Simulation summary

At the r2SCAN+rVV10 level, NaLiHfTe3 (P21/m) shows a Li–Te nearest-neighbor distance of 2.67 angstrom, a Hf–Te nearest-neighbor distance of 2.85 angstrom and a Na–Te nearest-neighbor distance of 3.23 angstrom.
At the DFT-r2SCAN level, rhombohedral YRhF₆ (R3̄, #148) shows an incompressibility of 17 GPa.
According to DFT-r2SCAN, rhombohedral Ca₂MgN (R3̄m, #166) has a C11 of 88.2 GPa, a C12 of 25.7 GPa, a C13 of 9.9 GPa, a C33 of 67.1 GPa, a C44 of 7.7 GPa and a C14 of 4.3 GPa.
At the DFT-r2SCAN level, rhombohedral Sc₄Pd₂AuZn (R3̄m, #166) shows a Zn quadrupolar coupling constant C_Q (absolute value) of 2.77 MHz and a highest NQR transition frequency for Zn of 0.831 MHz.
At the DFT-r2SCAN level, orthorhombic Ba₃Cu₁₁ (Immm, #71) shows a number of electrons in occupied 5p states per Ba atom of 6.0, a barycentre of the filled part of the Ba 5p band referenced to the Fermi energy of -13.95 eV, a number of electrons in occupied 3d states per Cu atom of 9.8 and a barycentre of the filled part of the Cu 3d band referenced to the Fermi energy of -2.97 eV.
According to DFT-r2SCAN, monoclinic SrAlNbO₅ (C2/c, #15) has a density of states effective mass for electrons of 3.7 m_0, an effective DOS N_c (T = 300 K) of 1.8e+20 cm⁻³, a ΔE to next CB of 0.00 eV, an effective mass of a hole (m*_h) of 2.9 m_0, a valence-band density-of-states effective mass of 4.7 m_0 and an effective density of states in the valence band at room temperature of 2.6e+20 cm⁻³.
At the r2SCAN+rVV10 level, rhombohedral Ba₃La₃MgTe₈ (R3̄m, #166) shows an average interband ε₂ between 800 and 2500 nm of 0.40.
At the DFT-r2SCAN level, LiGd2RhO6 (P21/c) shows a number of electrons in occupied 2p states per O atom of 4.9 and a barycentre of the filled part of the O 2p band referenced to the Fermi energy of -2.94 eV.